Computed values

[rev-vdW-DF2] PbZnO2 [P4/nmm, #129]: density = 6.972 g/cm³, mean distance to the nearest neighbour = 2.180 Å, lattice constant a = 4.013 Å, lattice constant c = 9.007 Å, mean distance from the Pb site to its 4 nearest neighbours = 2.337 Å
[r2SCAN] ScIn2GaN4 [C2/m]: density = 7.157 g/cm³, mean distance to the nearest neighbour = 2.218 Å, lattice constant a = 10.60 Å, lattice constant b = 3.203 Å, lattice constant c = 5.553 Å, β of the conventional cell = 99.75 °
[PBEsol] SrAl2SnO6 [P4/mmm]: density = 5.753 g/cm³, mean distance to the nearest neighbour = 1.995 Å, lattice constant a = 3.741 Å, lattice constant c = 7.349 Å, mean distance from the Sn site to its 12 nearest neighbours = 2.548 Å
[PBE+D3(BJ)] Ta4NiS8 [P-3m1, #164]: density = 7.754 g/cm³, mean distance to the nearest neighbour = 2.438 Å, lattice constant a = 3.311 Å, lattice constant c = 23.44 Å, mean distance from the Ni site to its 6 nearest neighbours = 2.344 Å
[PBEsol] GdRu3 [Pm-3m]: density = 12.02 g/cm³, mean distance to the nearest neighbour = 2.823 Å, lattice constant a = 3.992 Å, mean distance from the Ru site to its 12 nearest neighbours = 2.823 Å
[PBE] ordered Cs0.5Na0.5Au [P4/mmm, #123]: density = 7.394 g/cm³, mean distance to the nearest neighbour = 3.202 Å, lattice constant a = 3.926 Å, lattice constant c = 8.013 Å, mean distance from the Na site to its 8 nearest neighbours = 3.144 Å
[r2SCAN] Ti2ZrMoSi4 [C2/m, #12]: density = 5.189 g/cm³, mean distance to the nearest neighbour = 2.517 Å, lattice constant a = 14.14 Å, lattice constant b = 3.605 Å, lattice constant c = 4.973 Å, β of the conventional cell = 93.29 °
[PBEsol] LaMn4Ga8 [I4/mmm, #139]: density = 7.607 g/cm³, mean distance to the nearest neighbour = 2.626 Å, lattice constant a = 8.816 Å, lattice constant c = 5.147 Å, mean distance from the Ga site to its first shell of neighbours = 2.817 Å
[PBEsol] NiPdGe [P4/nmm, #129]: density = 9.883 g/cm³, mean distance to the nearest neighbour = 2.386 Å, lattice constant a = 3.587 Å, lattice constant c = 6.210 Å, mean distance from the Ni site to its 12 nearest neighbours = 2.586 Å; vs measured: density 9.74 g/cm³ (PbFCl type, X-ray density, X-ray diffraction), a = 3.595, c = 6.272 Å (PbFCl type, X-ray diffraction)
[PBEsol] cubic Na3SbSe4 [I-43m], -1% biaxial strain in the (001) plane: density = 4.188 g/cm³, mean distance to the nearest neighbour = 2.701 Å, shortest distance from Sb to its first shell of neighbours = 2.500 Å, longest distance from Sb to its first shell of neighbours = 2.500 Å, strain normal to the (001) plane = 0.886 %
[PBE] Al2O3 [Pnnm], at 8 GPa: density = 2.964 g/cm³, mean distance to the nearest neighbour = 1.717 Å, shortest distance from O to its first shell of neighbours = 1.673 Å, longest distance from O to its first shell of neighbours = 1.810 Å, change in volume = -17.32 %; vs measured: Al2O3 (phase not stated) at ambient pressure: density 3.9 g/cm³ (alumina)
[PBE] CuAu-ordered GaAlAs2 [P-4m2]: density = 4.327 g/cm³, mean distance to the nearest neighbour = 2.483 Å, lattice constant a = 4.063 Å, lattice constant c = 5.732 Å, mean distance from the As site to its 4 nearest neighbours = 2.486 Å
[PBE] GdN [Fm-3m], -0.5% biaxial strain in the (110) plane: density = 9.251 g/cm³, mean distance to the nearest neighbour = 2.480 Å, shortest distance from Gd to its first shell of neighbours = 2.480 Å, longest distance from Gd to its first shell of neighbours = 2.490 Å, strain normal to the (110) plane = 0.282 %; vs measured: unstrained GdN (cubic, Fm-3m): density 9.1 g/cm³ (theoretical density)
[PBE] cubic CsO4Cl [F-43m, #216], uniaxial [110] strain of -1%: density = 2.928 g/cm³, mean distance to the nearest neighbour = 1.788 Å, shortest distance from Cl to its first shell of neighbours = 1.466 Å, longest distance from Cl to its first shell of neighbours = 1.467 Å; vs measured: unstrained CsO4Cl (H0_2, Pnma): density 3.327 g/cm³
[PBE] Pb2ZrSnO6 [P4/mmm, #123]: density = 8.323 g/cm³, mean distance to the nearest neighbour = 2.237 Å, lattice constant a = 4.172 Å, lattice constant c = 8.257 Å, mean distance from the Sn site to its 6 nearest neighbours = 2.070 Å
[PBEsol] TiMoGe [P3m1, #156]: density = 7.422 g/cm³, mean distance to the nearest neighbour = 2.600 Å, lattice constant a = 3.107 Å, lattice constant c = 5.794 Å, mean distance from the Ge site to its 6 nearest neighbours = 2.636 Å